First-principles data

| Compound | Symmetry | Case | Theory | Remark | Result |
|---|---|---|---|---|---|
| Mo2IrB2 | Pnnm | - | DFT (r2SCAN) | - | density 12.04 g/cm³; energy above competing phases 43 meV/atom; cohesive energy 6.58 eV/atom; states at Fermi level 0.47 per eV per atom |
| PdSe | P42/m | - | r²SCAN+rVV10 | with most of the surface rearranged | share of the equilibrium shape on {001} 0.0 % |
| SrThV2O8 | I-4m2 | - | hybrid DFT (HSE06) | - | calculated least direct gap 4.57 eV; calculated band gap with spin-orbit coupling 4.58 eV |
| Ba4DyO(BO3)3 | Cm | - | hybrid DFT (HSE06) | 4f levels left out | calculated least direct gap 5.58 eV |
| distorted antiperovskite Ca$_3$AsN | - | - | DFT (r2SCAN) | - | shear modulus 50 GPa; Young's modulus 119 GPa |
| Bi$_4$As$_3$Se | No. 6 | - | r²SCAN+rVV10 | - | volume 28 Å³ per atom |
| Y$_4$Rh$_7$Sb$_6$ | No. 229 | - | DFT (r2SCAN) | - | shear modulus 60 GPa; Young's modulus 155 GPa |
| InGaGeS | No. 24 | (1 0 2)-oriented surface | DFT (r2SCAN) | - | surface energy 0.6 J/m² |
| N-melilite (Y$_2$Si$_3$O$_3$N$_4$) | - | - | r²SCAN+rVV10 | - | shear modulus 104 GPa; Young's modulus 260 GPa |
| ZrInSn | No. 63 | - | DFT (r2SCAN) | - | shear modulus 53 GPa; Young's modulus 132 GPa |
| Sc$_2$ZnN | No. 194 | - | DFT (r2SCAN) | - | formation energy -1.1 eV per atom |
| CaGe(BO3)2 | R-3 | - | r²SCAN+U, scaled to measurement | - | energy of Mn²⁺'s emission from r2SCAN+U 2.32 eV |